Simulation summary

crystal, case, theory, remark, "electron affinity E_vac − E_C (bulk E_C, avg. of both faces) [eV]"
isolated slab with 3 metal-atom layers built from bulk P21/c HfO₂ in the (111) orientation, with 4 H2O taken up on each face per 49 Å² cell, one-shot HSE06 on r2SCAN+rVV10 orbitals and geometries, not checked against measurements; sensitive to the arrangement of H; the k-mesh can miss a band edge, 1.27